Simulation summary

Calculations on the (201) surface plane of titanium dioxide [#12] (on: cation) with DFT (r2SCAN) yield a NH3 adsorption energy at a metal or metalloid cation site of -1.03 eV.

Calculations on the (001) surface plane of Mn2GeO6 [#51] with DFT (r2SCAN) yield a NH3 adsorption energy at a metal or metalloid cation site of -1.76 eV.

With r2SCAN+U, we obtain for the (101) surface of AuVO3 [Pnna] (on: cation) a NH3 adsorption energy at a metal or metalloid cation site of -1.50 eV.

With DFT (r2SCAN), we obtain for the (10-10) surface plane of strontium platinum titanium oxide Sr6PtTi5O18 [#147] (on: cation) (remark: with the NH3 split) a NH3 adsorption energy at a metal or metalloid cation site of -0.98 eV and a ΔΔE_ads(H2O − NH3) at a metal/metalloid ion site of -0.02 eV.

Calculations on the (100) surface plane of LuRhO3 perovskite (on: cation) with DFT (r2SCAN) (remark: with the NH3 split) yield a NH3 adsorption energy at a metal or metalloid cation site of -1.91 eV.